* Rh4MnSr2Sb3 (P-4m2, tetragonal), Bi dopant on a Sb site (4-fold site), 16.7% Bi: DFT (LDA) (remark: not the ground state) DOS near E_F (about ±0.4 eV) 0.705 states/eV per atom, spin polarization P close to the Fermi level -4.50 %, total magnetic moment per cell 7.968 Bohr magnetons, highest spin moment of any atom 3.793 Bohr magnetons
* Al3Pt12Ta (P4/mmm, tetragonal): DFT (r2SCAN) DOS near E_F (about ±0.4 eV) 0.430 states/eV per atom
* Rh3RuHf4 (I4/mmm, tetragonal), Ta dopant on a Hf site, 1 in 16: r2SCAN+SOC DOS near E_F (about ±0.4 eV) 0.754 states/eV per atom
* VCo7 (P-6m2), neutral V-on-Co antisite (site 2 of 3), 24-atom cell: SOGGA (remark: doubtful) DOS near E_F (about ±0.4 eV) 1.178 states/eV per atom, spin polarization P close to the Fermi level -22.37 %, total magnetic moment per cell 18.17 Bohr magnetons, highest spin moment of any atom 1.491 Bohr magnetons
* AgAu5Sb (P4/mmm, tetragonal), As dopant on a Sb site, 1 in 4: HSE12 DOS near E_F (about ±0.4 eV) 0.297 states/eV per atom
* Cu3SbS4 (P-43m, cubic), W dopant on a Sb site, 1 in 4: DFT (r2SCAN) DOS near E_F (about ±0.4 eV) 0.245 states/eV per atom
* PtHfSc (Pnma, orthorhombic), neutral interstitial O atom, 24-atom cell: HSEsol DOS near E_F (about ±0.4 eV) 0.431 states/eV per atom
* Sc8As2SeS5 (Immm, orthorhombic): DFT (r2SCAN) DOS near E_F (about ±0.4 eV) 0.484 states/eV per atom, enthalpy of mixing ΔH_mix from the Cmmm end members Sc4AsSe3 and Sc4AsS3 7.241 meV atom⁻¹
* Pd2Mg4Sr (P42/mnm, tetragonal): DFT (LDA) DOS near E_F (about ±0.4 eV) 0.422 states/eV per atom
* GaNiFeNb (F-43m, cubic): DFT (r2SCAN) DOS near E_F (about ±0.4 eV) 0.383 states/eV per atom, spin polarization P close to the Fermi level 17.97 %, highest spin moment of any atom 1.518 Bohr magnetons
* WV2 (P63/mmc, hexagonal): HISS DOS near E_F (about ±0.4 eV) 0.369 states/eV per atom
* MoHfN2 (P312, trigonal), Bi dopant on a Mo site (site 3 of 3), 1 in 9: DFT-PBEsol DOS near E_F (about ±0.4 eV) 0.337 states/eV per atom
* La2Pt4Ga3Si (P-4m2): DFT (r2SCAN) DOS near E_F (about ±0.4 eV) 0.523 states/eV per atom
* In5Co2Zr2Hf2 (P2/m, monoclinic), neutral interstitial Zr, 33-atom cell: HSE12 DOS near E_F (about ±0.4 eV) 0.344 states/eV per atom
* Ru2CaP2 (I4/mmm, tetragonal), neutral Ru-site vacancy, 25-atom cell: r2SCAN+rVV10 DOS near E_F (about ±0.4 eV) 0.344 states/eV per atom
* BiCoLa3 (R-3m, rhombohedral), In dopant on a Bi site, 1 in 7: DFT (LDA) DOS near E_F (about ±0.4 eV) 0.864 states/eV per atom